Formula & Space group & Case & experiment & Functional & Result \\
\hline
zirconium phosphite & P$\bar{3}$m1 & - & - & r²SCAN & high-frequency dielectric constant ε$_{∞}$ (r2SCAN) 3.03 \\
alpha-Hg$_{3}$S$_{2}$Cl$_{2}$ & - & - & density 6.845 g/cm³ (corderoite, calculated from X-ray cell) & r²SCAN & density ρ 6.60 g/cm³; energy relative to competing phases -64 meV per atom; E$_{coh}$ 1.96 eV atom⁻¹ \\
pucherite (bismuth orthovanadate) & - & (001) surface & - & r2SCAN+rVV10 & semi-local DFT ionization potential (IP) 7.59 eV; electron affinity (semilocal DFT) 4.87 eV \\
(111)-oriented diamond with surface coverages of ⅓ OH and ⅔ N under an applied strain of +1.5% & - & - & - & our DFT code (r2SCAN) & IP 6.23 eV; χ 1.95 eV \\
dolomite-type BaSn(BO$_{3}$)$_{2}$ & - & - & - & r²SCAN & volume 13 Å3/atom \\
ScHfF$_{7}$ & P4$_{2}$nm & - & - & r²SCAN & volume 14 Å3/atom \\
pre-perovskite PbTiO3 & I4/m & - & - & r2SCAN with spin-orbit coupling & electronic band gap E$_{g}$ at the r²SCAN+SOC level 2.61 eV \\
YPdAl$_{2}$ & Cmcm & (010) surface & - & RPBE & DFT-RPBE adsorption energy E$_{ad}$ of molecularly adsorbed N$_{2}$ -0.91 eV \\
H$_{3}$C-Si-O-Si(NH)-OH dimer structure & - & - & - & r2SCAN ΔSCF with a full core hole & 2p core-level shift (CLS) of the left silicon atom 1.22 eV; ΔBE(Si 2p, right atom) 1.92 eV \\
Be$_{3}$ZnPo$_{2}$Te$_{2}$ & C2 & - & - & HSE & theoretical electronic band gap 2.4 eV \\
Li2CaSiSe4 & I-42m & - & - & HSE & theoretical electronic band gap 2.7 eV \\
1.5% compressively strained, H/H-terminated Si$_{5}$ slab with an areal hole concentration of 8×10¹² cm⁻² & - & - & - & r²SCAN & bandgap Stark shift -56 meV \\
GdCoGe & Pnma & - & - & r²SCAN & net magnetic moment μ 0.0 μ_B/atom \\
Mg$_{2}$Cu & Fddd & (011) surface & - & r²SCAN & electron work function 3.7 eV \\
Cd2AsCl2 & P21/c & ion: Cl, by: vacancy & - & the learned potential PET-MAD (on structures that it relaxed and DFT didn't) & vacancy-mediated Cl migration barrier (MLIP) 0.23 eV; MLIP migration energy for three-dimensional vacancy-mediated Cl diffusion 0.54 eV \\
threefold F in HfO2, 4 nm on 1 nm of SiO2 with a dipole of +0.2 V & - & - & - & VASP (PBEsol, Makov-Payne) & E$_{b}$ 0.000 eV; log10 ΔV$_{T}$ [mV] 0.123; decimal logarithm of the gate current per unit area in amperes per square centimetre -3.91; log10 of the burst (telegraph) noise in µV 2.45 \\